Calculated properties

formula & space group & case & functional & remark & energy relative to the unstrained cell [meV/atom] \\
\hline
HfZr2N & Immm & +1.5% biaxial strain in the (001) plane & DFT-r2SCAN & doubtful & 8.309 \\